At the r2SCAN level, Al3Cr2Fe3 [Immm] shows a logarithmic volume derivative of the magnetic moment of 3.25 and a hydrostatic bulk modulus of 94.4 GPa.
At the r²SCAN+U level, BaFe2O6Sr [P4/mmm] shows a logarithmic volume derivative of the magnetic moment of 0.26 and a hydrostatic bulk modulus of 157 GPa.
At the r2SCAN level, Mn2FeZnC [P4/mmm] shows a logarithmic volume derivative of the magnetic moment of 0.89 and a hydrostatic bulk modulus of 133 GPa.
According to r2SCAN, BaO3Rh [P63/mmc] has a logarithmic volume derivative of the magnetic moment of 0.27 and a hydrostatic bulk modulus of 91.5 GPa.